Simulation summary

When InBr2I (No. 194) is calculated with MVS, the hole mass (harmonic mean over directions) is 1.351 m_e.
When Ge2SSeTe2 (No. 6) is calculated with LDA+SOC, the density of states within about 0.2 eV of the Fermi level is 0.098 states/eV per atom.